Relaxed structures from a DFT study of a Ge vacancy near the interface of SiO2 on Ge(001)

They can include metastable forms and reference structures, such as a clean host or a free molecule. Learned potentials proposed many of the starting structures, and made any amorphous part.

A periodic cell (Ge95H4O71Si30, charge -3, net moment 1 μB), relaxed in HSE06:
200
Lattice="11.3532 0 0 0 11.3532 0 -0.0758 -0.4005 28.642" pbc="T T T"
O 11.336 5.701 0.374
O 5.645 11.212 0.369
Ge 9.839 10.099 0.673
Ge 6.938 6.862 0.789
Ge 10.278 4.379 0.888
Ge 6.694 1.109 1.052
Ge 1.998 1.834 1.11
Ge 3.645 3.676 1.057
Ge 4.516 10.042 1.051
Ge 1.14 6.78 1.164
Ge 8.433 5.464 2.157
Ge 11.18 8.567 2.18
Ge 0.052 2.734 2.302
Ge 5.657 8.325 2.316
Ge 8.44 11.27 2.285
Ge 5.461 2.715 2.376
Ge 2.711 5.452 2.444
Ge 2.86 11.283 2.377
Ge 9.816 7.011 3.598
Ge 9.898 1.324 3.673
Ge 7.026 4.107 3.664
Ge 4.194 6.931 3.721
Ge 1.337 9.834 3.665
Ge 7.095 9.765 3.728
Ge 4.223 1.259 3.894
Ge 1.321 4.1 3.896
Ge 8.451 2.71 5.104
Ge 5.638 5.53 5.128
Ge 11.22 5.607 5.125
Ge 2.749 8.384 5.093
Ge 8.476 8.353 5.149
Ge 11.299 11.242 5.117
Ge 5.669 11.165 5.191
Ge 2.772 2.679 5.258
Ge 9.832 4.158 6.542
Ge 9.895 9.797 6.547
Ge 1.331 1.266 6.612
Ge 7.072 1.276 6.571
Ge 4.223 4.125 6.591
Ge 1.337 6.978 6.551
Ge 7.031 6.955 6.56
Ge 4.173 9.772 6.554
Ge 5.629 2.683 7.995
Ge 11.26 2.732 7.961
Ge 8.43 5.541 7.992
Ge 2.772 5.552 7.969
Ge 5.594 8.355 7.965
Ge 11.298 8.394 7.995
Ge 2.768 11.196 7.993
Ge 8.478 11.205 7.981
Ge 4.195 1.256 9.415
Ge 9.874 1.3 9.389
Ge 1.359 4.112 9.391
Ge 7.036 4.115 9.417
Ge 4.191 6.954 9.407
Ge 9.864 6.958 9.408
Ge 1.352 9.802 9.433
Ge 7.008 9.792 9.373
Ge 11.306 -0.074 10.821
Ge 2.759 2.675 10.825
Ge 8.431 2.664 10.818
Ge 5.585 5.506 10.822
Ge 11.299 5.532 10.816
Ge 2.81 8.403 10.82
Ge 8.418 8.385 10.805
Ge 5.608 11.178 10.839
Ge 9.886 4.066 12.21
Ge 1.387 6.975 12.198
Ge 6.989 6.962 12.23
Ge 9.815 9.876 12.174
Ge 1.435 1.208 12.323
Ge 6.965 1.309 12.261
Ge 4.254 4.015 12.251
Ge 4.125 9.849 12.317
Ge 11.306 8.497 13.506
Ge 2.807 5.478 13.567
Ge 8.42 5.48 13.565
Ge 8.357 -0.135 13.674
Ge -0.027 2.666 13.667
Ge 5.577 8.401 13.678
Ge 5.341 2.376 13.815
Ge 3.071 0.126 13.917
Ge 9.901 6.984 14.78
Ge 6.99 3.96 14.873
Ge 1.439 9.82 15.003
Ge 9.861 1.241 15.087
Ge 1.445 4.079 15.077
Ge 4.152 6.92 15.059
Ge 6.815 9.937 15.172
Ge 0.409 6.118 16.127
Ge 8.616 8.529 16.183
Ge 3.371 2.711 16.267
Ge 8.749 3.029 16.309
Ge 5.5 5.258 16.298
Ge 2.221 7.849 16.255
Ge 11.037 10.869 16.428
H 9.824 4.106 16.493
Ge 5.025 0.204 16.577
O 9.906 9.566 16.774
O 4.246 4.168 16.899
O 6.415 1.013 17.437
O 10.924 6.036 17.726
O 8.234 7.682 17.695
H 2.499 8.136 17.734
O 2.517 2.32 17.843
O 6.417 5.73 17.772
O 8.367 2.639 18.016
O 4.443 10.486 17.969
O 5.684 8.165 18.109
O 11.264 -0.041 18.165
Si 6.906 7.134 18.394
Si 7.033 1.939 18.581
O 1.353 4.542 18.757
Si 5.127 9.427 18.942
O 5.99 3.059 19.079
Si 2.283 3.274 19.089
Si 0.203 5.595 19.125
O 8.942 10.511 19.346
Si 10.541 10.734 19.478
O 3.609 3.902 19.75
O 6.369 10.028 19.771
O 7.349 1.109 19.938
O 0.834 6.888 19.886
O 11.108 9.286 19.925
O 7.249 7.069 20.013
O 4.103 8.824 20.039
O 10.456 4.914 20.092
Si 5.127 3.771 20.193
Si 7.629 10.903 20.182
O 1.606 2.431 20.311
O 5.61 5.253 20.535
O 10.802 0.411 20.711
Si 0.526 8.194 20.774
Si 6.913 5.95 21.127
O 9.545 2.682 21.214
Si 9.608 4.293 21.295
O 8.124 4.896 21.262
Si 3.42 8.366 21.396
O 1.886 8.862 21.354
O 3.374 6.746 21.546
O 5.183 3.011 21.633
Si 10.431 1.477 21.844
O 7.856 10.657 21.767
Si 1.628 2.892 21.851
O 1.679 4.536 21.872
O 11.084 7.681 22.107
O 0.37 2.161 22.533
Si 2.663 5.666 22.516
O 6.54 6.461 22.642
O 2.898 2.404 22.711
O 10.327 4.643 22.716
O 4.19 9.036 22.66
Si 4.252 3.257 22.924
O 9.657 0.712 23.05
Si 8.18 0.082 23.131
O 3.849 4.805 23.22
O 7.161 1.308 23.398
O 1.755 6.549 23.528
O 4.869 0.115 23.584
Si 0.372 7.404 23.568
Si 4.371 9.98 23.95
O 8.336 5.356 24.141
Si 5.793 1.26 24.242
O 5.05 2.683 24.186
Si 9.921 5.165 24.177
Si 7.085 6.348 24.166
O 0.646 8.839 24.247
O 7.987 10.382 24.344
O 10.675 6.565 24.458
O 7.579 7.817 24.592
O 2.938 10.165 24.66
O 5.529 9.383 24.925
Si 7.134 9.264 25.131
Si 1.643 9.487 25.322
O 10.229 4.141 25.396
O 6.145 5.746 25.368
O 6.114 1.001 25.813
O 8.316 2.439 26.07
O 0.809 10.567 26.2
O 2.194 8.298 26.268
Si 9.215 3.692 26.579
H 9.673 7.95 26.648
O 7.56 9.344 26.697
Si 6.891 2.061 26.76
O 6.025 3.448 26.81
Si 6.545 4.987 26.768
O 8.173 4.913 26.912
Si 8.671 8.528 27.569
Si 0.809 10.851 27.801
O 9.959 3.255 27.93
Si 2.443 8.347 27.858
O 1.664 0.835 28.074
O 5.943 5.74 28.073
O 7.2 1.489 28.217
O 3.942 8.81 28.2
H 3.915 3.625 28.257
O 10.735 -0.347 28.53
O 2.081 6.911 28.453
O 8.023 7.409 28.507
O 1.46 9.503 28.474

A periodic cell (Ge95H4O71Si30, charge +1, net moment 1 μB), relaxed in HSE06:
200
Lattice="11.3532 0 0 0 11.3532 0 -0.0758 -0.4005 28.642" pbc="T T T"
O 11.331 5.627 0.415
O 5.638 11.112 0.436
Ge 9.865 10.037 0.632
Ge 10.262 4.318 0.917
Ge 6.9 6.861 0.856
Ge 6.674 1.062 1.016
Ge 3.669 3.625 1.105
Ge 1.148 6.725 1.146
Ge 2.019 1.789 1.157
Ge 4.523 9.956 1.155
Ge 8.443 5.446 2.181
Ge 11.193 8.508 2.184
Ge 8.453 11.22 2.247
Ge 0.059 2.679 2.335
Ge 5.482 2.652 2.412
Ge 5.657 8.264 2.445
Ge 2.864 11.23 2.43
Ge 2.721 5.412 2.461
Ge 9.84 6.964 3.632
Ge 9.902 1.251 3.683
Ge 7.044 4.061 3.688
Ge 1.341 9.767 3.695
Ge 4.185 6.857 3.798
Ge 7.135 9.733 3.764
Ge 4.244 1.199 3.937
Ge 1.337 4.053 3.923
Ge 8.473 2.65 5.123
Ge 2.744 8.32 5.147
Ge 11.303 11.174 5.146
Ge 5.65 5.453 5.179
Ge 11.235 5.551 5.164
Ge 8.504 8.306 5.191
Ge 5.693 11.11 5.235
Ge 2.792 2.621 5.295
Ge 1.349 1.188 6.644
Ge 7.101 1.218 6.607
Ge 4.252 4.045 6.65
Ge 9.856 4.086 6.578
Ge 1.348 6.909 6.608
Ge 7.054 6.888 6.597
Ge 4.196 9.701 6.589
Ge 9.929 9.727 6.604
Ge 11.292 2.663 7.999
Ge 2.791 5.472 8.014
Ge 8.453 5.468 8.037
Ge 5.609 8.283 8.007
Ge 2.786 11.108 8.037
Ge 8.501 11.141 8.016
Ge 5.673 2.609 8.059
Ge 11.319 8.316 8.069
Ge 4.226 1.165 9.447
Ge 9.901 1.232 9.419
Ge 1.39 4.034 9.445
Ge 4.209 6.87 9.45
Ge 7.052 9.703 9.402
Ge 7.077 4.049 9.495
Ge 9.889 6.863 9.472
Ge 1.394 9.705 9.513
Ge 11.309 11.197 10.847
Ge 2.818 2.594 10.861
Ge 8.517 2.617 10.895
Ge -0.019 5.441 10.888
Ge 5.612 5.457 10.883
Ge 2.81 8.244 10.922
Ge 8.436 8.292 10.855
Ge 5.64 11.08 10.864
Ge 7.063 1.169 12.25
Ge 9.861 9.764 12.198
Ge 1.409 1.19 12.307
Ge 4.231 4.003 12.303
Ge 7.012 6.884 12.312
Ge 4.274 9.63 12.331
Ge 9.996 3.977 12.351
Ge 1.397 6.809 12.362
Ge 8.49 5.444 13.625
Ge 11.299 8.392 13.577
Ge 5.599 2.518 13.706
Ge 2.829 11.087 13.674
Ge 8.434 11.115 13.69
Ge 2.793 5.281 13.817
Ge 0.096 2.585 13.869
Ge 5.621 8.23 13.879
Ge 9.877 6.94 14.916
Ge 7.275 3.792 14.995
Ge 9.96 1.073 15.097
Ge 4.016 1.284 15.122
Ge 1.436 9.665 15.092
Ge 4.043 6.808 15.25
Ge 7.018 9.774 15.203
Ge 1.377 4.035 15.553
Ge 0.306 6.151 16.345
Ge 9.038 2.856 16.384
Ge 8.758 8.518 16.417
Ge 5.492 -0.071 16.48
H 10.086 3.959 16.541
Ge 2.186 7.805 16.462
Ge 11.177 10.847 16.471
O 4.727 5.76 16.581
O 10.197 9.428 16.769
Ge 6.232 4.962 16.853
O 2.09 3.178 17.036
O 6.529 1.165 17.238
O 10.639 6.158 17.823
O 4.66 10.403 17.783
O 7.204 5.881 17.944
H 2.509 8.204 17.897
O 8.513 2.611 18.064
O 8.36 8.173 18.092
O 0.019 -0.018 18.161
O 5.739 8.037 18.325
Si 7.058 2.061 18.458
O 6.087 3.416 18.597
Si 2.199 3.673 18.59
O 1.311 4.997 18.69
Si 7.152 7.329 18.699
O 3.714 4.093 18.992
Si 5.185 9.425 18.959
O 8.88 10.937 19.143
Si 0.015 5.796 19.219
Si 10.481 10.888 19.441
O 6.421 10.092 19.737
O 7.023 1.271 19.849
O 1.715 2.656 19.776
Si 5.094 4.008 19.792
O 0.598 7.107 19.928
O 3.993 9.08 19.968
O 10.823 9.427 20.021
Si 7.589 -0.236 20.106
O 10.385 4.939 20.151
O 5.609 5.447 20.276
O 7.363 7.226 20.308
O 10.816 0.578 20.607
Si 0.35 8.395 20.855
O 5.094 3.133 21.132
O 9.397 2.713 21.207
Si 6.839 5.978 21.205
O 8 4.871 21.272
Si 3.307 8.546 21.32
O 1.771 9.053 21.281
Si 1.674 3.019 21.375
Si 9.505 4.317 21.35
O 3.288 6.921 21.357
O 1.726 4.656 21.452
O 7.987 10.882 21.636
Si 10.432 1.598 21.767
O 0.427 2.38 22.144
O 2.923 2.452 22.221
O 10.991 7.846 22.203
Si 2.626 5.751 22.262
Si 4.248 3.315 22.523
O 4.118 9.128 22.589
O 6.362 6.33 22.711
O 10.244 4.654 22.752
O 3.835 4.848 22.863
O 9.778 0.811 23.027
Si 8.285 0.184 23.085
O 7.234 1.378 23.335
O 1.689 6.494 23.344
O 4.882 0.192 23.402
Si 0.366 7.413 23.589
O 5.091 2.774 23.761
Si 4.383 10.083 23.869
Si 5.792 1.355 24.053
Si 9.876 5.186 24.231
O 8.291 5.403 24.18
Si 7.018 6.365 24.21
O 8.066 10.412 24.217
O 0.773 8.791 24.3
O 10.689 6.559 24.485
O 7.535 7.863 24.457
O 2.985 10.259 24.646
O 5.577 9.51 24.809
Si 7.174 9.325 25.019
O 10.162 4.159 25.448
Si 1.753 9.5 25.35
O 6.115 5.845 25.464
O 5.983 1.145 25.646
O 8.23 2.467 26.076
O 0.874 10.537 26.234
O 2.382 8.341 26.283
Si 9.144 3.692 26.623
O 7.622 9.381 26.581
Si 6.77 2.099 26.694
H 9.532 7.724 26.693
O 5.933 3.498 26.777
Si 6.491 5.02 26.831
O 8.118 4.923 26.989
Si 8.605 8.5 27.54
Si 0.868 10.806 27.834
Si 2.492 8.286 27.885
O 9.876 3.211 27.971
O 1.709 0.798 28.128
O 7.008 1.435 28.128
O 5.899 5.707 28.176
H 3.947 3.565 28.306
O 1.999 6.846 28.379
O 3.985 8.629 28.364
O 1.531 9.463 28.504
O 7.804 7.599 28.591
O 10.793 10.952 28.569

A periodic cell (Ge95H4O71Si30, charge -2), relaxed in HSE06:
200
Lattice="11.3532 0 0 0 11.3532 0 -0.0758 -0.4005 28.642" pbc="T T T"
O 11.334 5.695 0.383
O 5.641 11.204 0.379
Ge 9.838 10.096 0.67
Ge 6.936 6.864 0.797
Ge 10.276 4.373 0.895
Ge 6.693 1.104 1.051
Ge 1.997 1.829 1.112
Ge 3.644 3.67 1.059
Ge 4.511 10.033 1.056
Ge 1.141 6.777 1.16
Ge 8.433 5.465 2.16
Ge 11.18 8.562 2.179
Ge 0.052 2.728 2.307
Ge 5.653 8.32 2.326
Ge 8.439 11.266 2.286
Ge 5.46 2.71 2.377
Ge 2.71 5.448 2.442
Ge 2.857 11.277 2.38
Ge 9.816 7.009 3.6
Ge 9.896 1.319 3.675
Ge 7.024 4.105 3.665
Ge 4.189 6.925 3.725
Ge 1.334 9.829 3.666
Ge 7.093 9.763 3.731
Ge 4.221 1.254 3.896
Ge 1.322 4.097 3.896
Ge 8.45 2.707 5.104
Ge 5.635 5.524 5.13
Ge 11.219 5.602 5.125
Ge 2.745 8.379 5.095
Ge 8.473 8.35 5.149
Ge 11.295 11.236 5.118
Ge 5.667 11.163 5.195
Ge 2.77 2.675 5.26
Ge 9.832 4.153 6.542
Ge 9.892 9.792 6.548
Ge 1.327 1.261 6.612
Ge 7.072 1.273 6.573
Ge 4.224 4.117 6.591
Ge 1.335 6.97 6.551
Ge 7.027 6.952 6.56
Ge 4.168 9.768 6.554
Ge 5.631 2.679 8
Ge 11.255 2.724 7.964
Ge 2.771 5.542 7.967
Ge 8.429 5.538 7.989
Ge 5.591 8.354 7.965
Ge 11.294 8.385 7.993
Ge 2.761 11.19 7.995
Ge 8.478 11.201 7.982
Ge 4.194 1.249 9.411
Ge 9.87 1.292 9.397
Ge 1.362 4.101 9.389
Ge 7.04 4.116 9.418
Ge 4.186 6.949 9.401
Ge 9.861 6.952 9.409
Ge 1.341 9.793 9.431
Ge 7.006 9.79 9.373
Ge 11.297 -0.09 10.83
Ge 2.763 2.665 10.826
Ge 8.431 2.665 10.827
Ge 5.591 5.516 10.817
Ge 11.302 5.522 10.81
Ge 2.795 8.388 10.815
Ge 8.415 8.383 10.805
Ge 5.6 11.17 10.841
Ge 4.264 4.018 12.231
Ge 9.9 4.064 12.214
Ge 1.368 6.969 12.201
Ge 6.993 6.967 12.236
Ge 9.8 9.865 12.189
Ge 1.442 1.185 12.318
Ge 6.952 1.309 12.26
Ge 4.11 9.834 12.302
Ge 11.294 8.483 13.529
Ge 2.823 5.475 13.556
Ge 8.425 5.478 13.562
Ge 8.352 -0.113 13.683
Ge -0.027 2.622 13.668
Ge 5.545 8.392 13.684
Ge 5.355 2.413 13.815
Ge 3.058 0.085 13.918
Ge 9.897 6.96 14.794
Ge 7.026 3.962 14.878
Ge 1.468 4.047 15.033
Ge 1.437 9.788 15.019
Ge 9.867 1.226 15.112
Ge 4.149 6.895 15.077
Ge 6.794 9.947 15.146
Ge 0.425 6.09 16.163
Ge 8.598 8.526 16.222
Ge 3.42 2.645 16.273
Ge 8.779 3.033 16.318
Ge 5.533 5.246 16.296
Ge 2.235 7.829 16.281
Ge 11.044 10.848 16.438
H 9.862 4.105 16.483
Ge 5.061 0.264 16.58
O 4.318 4.079 16.846
O 9.899 9.553 16.778
O 6.443 1.053 17.428
O 10.92 6.019 17.738
O 8.206 7.682 17.722
O 2.544 2.304 17.83
O 6.378 5.744 17.798
H 2.512 8.115 17.759
O 4.441 10.526 17.912
O 8.395 2.662 18.023
O 5.662 8.193 18.098
O 11.273 -0.059 18.163
Si 6.867 7.149 18.42
Si 7.058 1.97 18.593
O 1.32 4.495 18.747
Si 5.107 9.468 18.918
O 6.014 3.087 19.081
Si 2.309 3.27 19.08
Si 0.201 5.577 19.144
O 8.933 10.517 19.326
Si 10.533 10.728 19.478
O 3.634 3.974 19.649
O 6.35 10.075 19.734
O 7.364 1.125 19.936
O 0.836 6.881 19.88
O 11.083 9.274 19.925
O 7.201 7.095 20.034
O 4.068 8.886 20.007
O 10.454 4.91 20.109
Si 5.119 3.787 20.182
Si 7.626 10.914 20.173
O 1.709 2.41 20.323
O 5.611 5.249 20.579
O 10.792 0.428 20.686
Si 0.516 8.188 20.772
O 9.517 2.69 21.219
Si 6.904 5.969 21.16
Si 9.601 4.3 21.317
O 8.129 4.932 21.273
O 1.871 8.875 21.339
Si 3.411 8.401 21.376
O 3.382 6.779 21.519
O 5.098 2.979 21.59
Si 10.419 1.486 21.83
O 1.707 4.547 21.831
O 7.851 10.651 21.752
Si 1.644 2.901 21.857
O 11.081 7.673 22.105
O 0.361 2.182 22.495
Si 2.679 5.686 22.488
O 4.188 9.075 22.63
O 10.329 4.638 22.733
O 6.537 6.479 22.67
O 2.869 2.433 22.79
Si 4.242 3.27 22.927
O 9.663 0.702 23.031
Si 8.184 0.076 23.12
O 3.869 4.831 23.19
O 7.169 1.306 23.38
O 1.764 6.553 23.504
O 4.86 0.143 23.576
Si 0.379 7.403 23.566
Si 4.369 10.004 23.935
Si 5.803 1.275 24.228
O 5.09 2.715 24.163
Si 9.926 5.168 24.194
O 8.341 5.366 24.154
Si 7.088 6.355 24.193
O 0.655 8.839 24.24
O 7.995 10.38 24.333
O 10.69 6.564 24.465
O 7.581 7.821 24.622
O 2.938 10.173 24.65
O 5.53 9.4 24.902
Si 7.131 9.277 25.133
Si 1.648 9.489 25.319
O 10.231 4.146 25.414
O 6.146 5.746 25.389
O 6.117 1.008 25.799
O 8.316 2.441 26.074
O 0.811 10.564 26.201
O 2.205 8.302 26.264
Si 9.213 3.69 26.592
H 9.652 7.952 26.645
O 7.551 9.371 26.7
Si 6.89 2.059 26.76
O 6.022 3.443 26.822
Si 6.543 4.982 26.786
O 8.171 4.91 26.933
Si 8.655 8.538 27.566
Si 0.811 10.845 27.802
O 9.954 3.245 27.943
Si 2.444 8.341 27.855
O 1.667 0.83 28.079
O 5.939 5.728 28.094
O 7.196 1.474 28.213
O 3.944 8.796 28.21
H 3.915 3.617 28.259
O 2.074 6.904 28.444
O 10.74 -0.352 28.538
O 8.001 7.428 28.511
O 1.463 9.498 28.476

A periodic cell (Ge95H4O71Si30, charge -4), relaxed in HSE06:
200
Lattice="11.3532 0 0 0 11.3532 0 -0.0758 -0.4005 28.642" pbc="T T T"
O 11.349 5.703 0.361
O 5.646 11.225 0.354
Ge 9.834 10.101 0.683
Ge 6.944 6.864 0.771
Ge 10.283 4.388 0.883
Ge 3.646 3.685 1.049
Ge 4.521 10.054 1.046
Ge 6.699 1.114 1.051
Ge 1.998 1.843 1.105
Ge 1.141 6.786 1.166
Ge 8.436 5.475 2.145
Ge 11.179 8.573 2.181
Ge 0.055 2.743 2.299
Ge 5.67 8.333 2.3
Ge 8.442 11.277 2.286
Ge 5.466 2.725 2.365
Ge 2.714 5.457 2.446
Ge 2.865 11.294 2.373
Ge 9.816 7.017 3.595
Ge 9.902 1.334 3.671
Ge 7.03 4.116 3.657
Ge 4.203 6.942 3.714
Ge 1.343 9.842 3.662
Ge 7.101 9.768 3.726
Ge 4.231 1.27 3.891
Ge 1.322 4.106 3.899
Ge 8.454 2.72 5.102
Ge 5.642 5.539 5.123
Ge 11.225 5.614 5.123
Ge 2.755 8.393 5.09
Ge 8.48 8.358 5.147
Ge 11.305 11.251 5.114
Ge 5.671 11.171 5.184
Ge 2.778 2.688 5.253
Ge 9.838 4.165 6.541
Ge 9.899 9.806 6.545
Ge 1.341 1.274 6.609
Ge 7.073 1.284 6.566
Ge 4.223 4.137 6.589
Ge 1.341 6.987 6.55
Ge 7.038 6.959 6.561
Ge 4.182 9.78 6.554
Ge 5.633 2.695 7.989
Ge 11.265 2.738 7.954
Ge 8.437 5.546 7.995
Ge 2.774 5.564 7.971
Ge 5.6 8.359 7.964
Ge 11.305 8.404 7.994
Ge 2.775 11.202 7.991
Ge 8.48 11.214 7.976
Ge 4.201 1.268 9.411
Ge 9.878 1.309 9.384
Ge 1.358 4.123 9.389
Ge 7.037 4.121 9.419
Ge 4.197 6.96 9.414
Ge 9.871 6.967 9.409
Ge 1.362 9.81 9.435
Ge 7.014 9.797 9.371
Ge 11.312 -0.062 10.811
Ge 2.759 2.687 10.819
Ge 8.435 2.669 10.813
Ge 5.587 5.505 10.831
Ge 11.303 5.542 10.822
Ge 2.819 8.413 10.826
Ge 8.423 8.389 10.805
Ge 5.618 11.189 10.831
Ge 9.877 4.08 12.211
Ge 1.409 6.972 12.205
Ge 6.987 6.97 12.232
Ge 9.834 9.879 12.164
Ge 1.43 1.23 12.317
Ge 6.979 1.308 12.263
Ge 4.248 4.015 12.263
Ge 4.141 9.864 12.315
Ge -0.034 8.503 13.496
Ge 2.809 5.48 13.59
Ge 8.41 5.483 13.577
Ge 8.371 -0.143 13.668
Ge -0.012 2.704 13.666
Ge 5.605 8.428 13.678
Ge 5.314 2.348 13.81
Ge 3.079 0.143 13.903
Ge 9.912 6.992 14.781
Ge 6.951 3.95 14.87
Ge 1.451 9.831 14.999
Ge 9.871 1.261 15.066
Ge 1.463 4.065 15.124
Ge 4.173 6.951 15.052
Ge 6.836 9.96 15.193
Ge 0.418 6.11 16.106
Ge 2.221 7.85 16.248
Ge 8.636 8.546 16.16
Ge 3.448 2.795 16.296
Ge 8.71 3.01 16.301
Ge 5.509 5.294 16.311
Ge 11.05 10.895 16.414
Ge 4.902 0.092 16.571
H 9.762 4.097 16.554
O 9.909 9.604 16.764
O 4.193 4.324 16.979
O 6.22 1.063 17.402
O 6.535 5.711 17.737
O 10.925 6.031 17.714
O 8.271 7.737 17.706
H 2.502 8.14 17.728
O 2.575 2.339 17.867
O 8.296 2.542 17.983
O 4.436 10.412 18.044
O 5.69 8.084 18.129
O 11.294 -0.035 18.164
Si 6.971 7.117 18.387
Si 6.926 1.915 18.543
O 1.341 4.533 18.773
Si 5.151 9.345 18.972
O 5.966 3.089 19.089
Si 2.284 3.276 19.106
Si 0.186 5.588 19.115
O 8.958 10.566 19.334
Si 10.56 10.743 19.469
O 3.579 3.908 19.832
O 6.424 9.922 19.773
O 7.225 1.062 19.894
O 0.816 6.875 19.89
O 11.101 9.282 19.921
O 7.327 7.038 20.007
O 10.428 4.91 20.08
O 4.155 8.742 20.093
Si 5.117 3.804 20.208
Si 7.621 10.888 20.159
O 1.579 2.426 20.312
O 5.6 5.297 20.508
O 10.834 0.392 20.726
Si 0.522 8.189 20.765
Si 6.926 5.939 21.116
O 9.561 2.657 21.21
Si 9.597 4.271 21.285
O 8.098 4.841 21.269
O 1.891 8.846 21.34
Si 3.416 8.325 21.425
O 3.348 6.71 21.586
O 5.222 3.071 21.663
O 7.865 10.673 21.747
Si 10.447 1.457 21.852
Si 1.628 2.872 21.854
O 1.653 4.513 21.913
O 11.083 7.688 22.107
O 0.381 2.137 22.555
Si 2.634 5.639 22.558
O 6.548 6.457 22.631
O 2.921 2.381 22.679
O 10.314 4.636 22.706
O 4.165 8.998 22.701
Si 4.255 3.253 22.935
Si 8.178 0.079 23.121
O 9.66 0.701 23.056
O 3.817 4.784 23.272
O 7.16 1.306 23.393
O 4.882 0.088 23.582
O 1.728 6.534 23.56
Si 0.356 7.406 23.572
Si 4.365 9.965 23.969
O 8.324 5.342 24.136
Si 5.796 1.242 24.242
O 5.036 2.655 24.197
Si 9.91 5.159 24.166
Si 7.079 6.34 24.16
O 0.643 8.842 24.247
O 7.971 10.369 24.322
O 10.643 6.571 24.447
O 7.569 7.807 24.596
O 2.933 10.178 24.674
O 5.522 9.371 24.947
Si 7.13 9.258 25.133
Si 1.635 9.491 25.326
O 10.23 4.139 25.384
O 6.136 5.734 25.358
O 6.127 0.984 25.81
O 8.326 2.429 26.061
O 0.797 10.572 26.195
O 2.187 8.301 26.269
Si 9.219 3.687 26.572
H 9.701 7.994 26.642
O 7.573 9.358 26.69
Si 6.902 2.051 26.755
O 6.03 3.434 26.794
Si 6.542 4.977 26.759
O 8.17 4.902 26.895
Si 8.68 8.536 27.567
Si 0.797 10.857 27.798
O 9.968 3.261 27.921
Si 2.441 8.357 27.86
O 1.653 0.841 28.067
O 5.939 5.726 28.063
O 7.214 1.485 28.211
H 3.906 3.637 28.247
O 3.939 8.829 28.19
O 8.023 7.373 28.439
O 10.717 -0.347 28.51
O 2.087 6.921 28.455
O 1.453 9.511 28.468
